First-principles data

| Formula | Symmetry | Case | lab value | Functional | Remark | Result |
|---|---|---|---|---|---|---|
| monoclinic VHgBr₄ | C2/m | - | - | DFT-LDA | not the ground state | volume 26.1 Å³/atom |
| MgCd2ZnS4 | R3m | - | - | HSE03 | - | lowest optical phonon at the zone centre (negative if imaginary) 37.24 cm⁻¹ |
| tetragonal ZrW₂Mo₅ | I4/mmm | at the lattice parameters of TaW₂Mo₅ | - | HSE06 hybrid DFT | without LO-TO splitting | highest zone-center phonon 283 cm-1 |
| cubic Mg₄SnSiO₈ | F4̄3m | - | - | SOGGA11 | - | electron effective mass 0.37 m_e |
| tetragonal ZrTiZnIn | P4mm | - | - | HISS | - | density of states within about 0.2 eV of the Fermi level 0.747 states/eV per atom; mean Fermi velocity 3.335 10⁵ m/s |
| tetragonal Pt₃Pd | I4/mmm | ε_biax = +1.5% in the (001) plane | - | r2SCAN meta-GGA | - | strain normal to the (001) plane -2.297 % |
| cubic HfPtSi | F4̄3m | uniaxial strain ∥ [001]: +2%, transverse dimensions constant | - | PET-MAD-S 1.6 (machine-learned potential) | - | energy relative to the unstrained cell 5.562 meV/atom; uniaxial stress, positive in tension 4.660 GPa |
| AgTlSe2 | R-3m | +1.2% biaxial strain in the (11-20) plane | unstrained AgTlSe2 (phase not stated): band gap = 0.72 eV | HSE06 hybrid DFT | - | calculated band gap 0.00 eV |
| monoclinic CsRbH₂Se₂ | Pm | - | - | RPA@r2SCAN | - | formation energy -0.84 eV/atom |
| orthorhombic SrGa₂O₄ | Pnma | - | - | MACE-MPA-0 (machine-learned potential) | - | formation energy -2.25 eV/atom |
| orthorhombic TaNb₂As₅ | Cmc2₁ | - | - | PET-OMat-S (machine-learned potential) | - | formation energy -0.19 eV/atom |
| monoclinic Sb₄AsPS₄ | Cm | - | - | r2SCAN+D3(BJ) | - | highest zone-centre vibration of the computed cell 362.0 cm⁻¹; energy of mixing from Sb2AsS2 and Sb2PS2 in the C2/m structure 3.879 meV/atom |